DFT results

compound & space group & case & theory & remark & result \\
\hline
rhombohedral Ga$_{5}$Ba$_{6}$O(10$\bar{1}$1) & R$\bar{3}$c, no. 167 & terminated by Ga over Ga, Ba, Ba, Ga and Ba & r²SCAN & - & work function 2.80 eV \\
Cu2InGaO4 & P-3m1 & In on Ga's site, in the growth that favours it most & r2SCAN with HSE06 band edges & Its formation energy is below zero at every Fermi level, so either the crystal takes up this defect in bulk, or a competing phase that would limit it isn't listed & formation energy with Fermi level at valence band top (charge 0) -0.30 eV \\